Calculated properties

hydroxylated w-ZnO(0001) with a bridging OH coverage of 5.6 nm⁻², surface Zn atom (bonded to 3 O, and to O of the adsorbate; 1.3 Å below the adsorbate-free surface's top heavy atom) beside intact adsorbed CO, coverage 0.92 per nm²
functional: PBEsol ΔSCF on r2SCAN+rVV10 geometries
remark: the slab has an unscreened polarization field; the slab's own field lowers the top's lines by roughly 0.2 eV against the substrate's; its calibration, in a metal, may not carry over; a bond of the surface opens
core-level Zn 2p3/2 binding energy (from the vacuum level of the adsorbate-free surface, calibrated to one measured line): 1024.49 eV